Computed values

hybrid DFT (HSE06) run on beryllium- and titanium-codoped wurtzite AlN, with 4.17% and 4.17% of cation sites occupied, respectively, stress-free, one quasi-random Al44Be2Ti2N48 cell, single domain (remark: not checked against measurements) finished: piezoelectric constant e33 = 1.57 C/m², piezoelectric constant e31 = -0.54 C/m², piezoelectric constant e15 = -0.26 C/m², piezoelectric constant e31,f of a clamped film = -1.03 C/m²
DD-r²SCAN run on hexagonal gallium(III) nitride, B_Ga-Be_Ga pair, net spin 1 μB at charge 0 and 0 μB at charge -1 (remark: the pair isn't bound at some charges) finished: mass-weighted displacement ΔQ between the charge states (0/-1) = 2.67 amu^½ Å, largest displacement of an atom between the charge states (0/-1) = 0.47 Å
r²SCAN molecular dynamics run on a-SiO2 with OH (reconstructed) + 0.7 HCl nm⁻², recoil ejection of HCl from the surface, kick along the outward normal to the group HCl as a whole, which has no covalent bonds to the surface and whose Cl lies 0.22 Å below the highest atom, 1.45 nm² cell at 0 K, one trajectory after a recoil of 0.5007 eV (remark: a learned potential made the glass) finished: kinetic energy of the HCl along the normal (at 31.3 fs) = 0.47 eV, kinetic energy of the HCl along the normal (at 64.3 fs) = 0.41 eV, kinetic energy of the HCl along the normal (at 100.3 fs) = 0.32 eV, kinetic energy of the HCl along the normal (at 142.3 fs) = 0.23 eV, kinetic energy of the HCl along the normal (at 191.8 fs) = 0.15 eV
r²SCAN on HSE06 geometries run on α-Al2O3 in R-3c, Ga on Al's site next to Zn on Al's site, charge +1, spin 1, about C1 symmetry, nucleus: Zn with 6 O at 1.92 to 2.23 Å, part of the defect, 2.23 Å from the atom with the most spin (remark: HSE06, which gave the structure, may spread the hole too far; the isotropic part lacks core polarization) finished: isotropic ⁶⁷Zn hyperfine coupling a = -44.6 MHz, axial ⁶⁷Zn hyperfine coupling b (A∥ = a + 2b) = -3.64 MHz
hybrid DFT (HSE06) run on monoclinic HfO2 in P21/c, Ba on Hf's site next to Zr on Hf's site, charge -1, spin 1/2, about C1 symmetry, nucleus: Hf with 7 O at 2.00 to 2.74 Å, 2.74 Å from the atom with the most spin (remark: this charge is never the stable one; the isotropic part lacks core polarization) finished: isotropic ¹⁷⁷Hf hyperfine coupling a = -15.5 MHz, axial ¹⁷⁷Hf hyperfine coupling b (A∥ = a + 2b) = 0.34 MHz
optB86b-vdW on r²SCAN geometries run on tetragonal copper dialuminide in I4/mcm, tetragonal, Cd diffusing by the vacancy mechanism, on Al's site, paired with a vacancy of Al, rich limits set by the pure elements or spontaneous vacancies, ignoring other compounds (remark: the same calculation in r2SCAN missed its lab check; an upper bound; diffusion in real samples may be far faster) finished: activation energy of diffusion with equilibrium vacancies (Cu-rich) = 1.57 eV, activation energy of diffusion with equilibrium vacancies (Al-rich) = 1.81 eV
LAK on r²SCAN geometries run on amorphous In-Ga-Zn oxide (In:Ga:Zn = 2:3:1), Ga atom (neighbours O at 1.84, 1.86, 1.87 and 1.94 Å; H at 1.89 Å; nearest metal In at 3.02 Å; 1.89 Å from the defect) at interstitial H (charge -1; as H on metal; nearest metals Ga at 1.9 Å, Ga at 2.0 Å, In at 2.0 Å, Zn at 2.6 Å and In at 3.3 Å) (remark: such values missed their lab check; a learned potential made the glass; usually not the lowest form at this charge) finished: quadrupole coupling C_Q of ⁷¹Ga = 10.9 MHz, field-gradient asymmetry η = 0.56
DFT (r2SCAN) run on tetragonal iridium dioxide in P4_2/mnm, tetragonal, Pt_O defect (remark: not checked against measurements) finished: solution energy (against bulk Pt and O2) = 6.81 eV
r²SCAN-D4/SMD//B3LYP-D4 run on the aqueous cleavage of the Si-O bond of Si(OH)3-OH by water (helped by H2SO4), 3 further explicit waters, etchant at 1 mol/L, its parts already together, associative path (remark: this method missed its lab check) finished: Gibbs energy of the reactant complex relative to the separated reactants (25 °C) = 9.7 kJ/mol, Gibbs energy of the first intermediate relative to the separated reactants (adduct, 25 °C) = 49.2 kJ/mol, Gibbs energy of the second intermediate relative to the separated reactants (adduct, 25 °C) = 52.2 kJ/mol, Gibbs energy of the third transition state relative to the separated reactants (Si-O breaks, 25 °C) = 59.1 kJ/mol, Gibbs energy of the product complex relative to the separated reactants (25 °C) = 8.6 kJ/mol
r²SCAN on r²SCAN+rVV10 geometries run on bare GaAs(110), surface As atom (bonded to 3 Ga, and to Zr of the adsorbate; 0.2 Å below the adsorbate-free surface's top heavy atom; one of 2 alike) beside intact adsorbed ZrCl4, coverage 0.74 per nm² finished: Bader charge of As (ground state) = -0.79 e, Bader charge of As (with the core hole, counting its charge) = -0.81 e
PBEsol on HSE06 geometries run on bixbyite yttrium(III) oxide, F_O-Va_O pair, charge 0, spin 1/2, about C1 symmetry, nucleus: O with 4 Y at 2.21 to 2.29 Å, 4.4 Å from the atom with the most spin finished: isotropic ¹⁷O hyperfine coupling a = -6.27 MHz, axial ¹⁷O hyperfine coupling b (A∥ = a + 2b) = -2.43 MHz, net spin on the atom (in its Voronoi cell) = 0.046 electrons
rev-vdW-DF2 on r²SCAN+rVV10 geometries run on SnO2 (amorphous), reaction Sn-O + H2O → Sn-OH + H-O of one molecule with one Sn-O bond, at one 2.04 Å bond picked as typical, with the attacked Sn bonded to 7 O, and the leaving O to 3 Sn at angles of 109° and 133° to the bond (remark: barely checked against measurements; a learned potential made the glass; other bonds change too; probably about 0.2 eV too low, to judge by coupled cluster on molecules; the search is unsure in glasses with a metal; includes the molecule's move from another atom, where it may react more easily) finished: activation barrier (from the molecule's lowest state beside the bond) = 1.59 eV